La2CoGaO6 (space group R-3, No. 148) was studied in r2SCAN, where its heat of formation equals -2.76 eV per atom.
Within PBEsol, CrFe2AlB4 (space group Pmmm, No. 47) is found to have a density of 5.84 g/cc and a density of states at the Fermi level of 0.40 per eV per atom.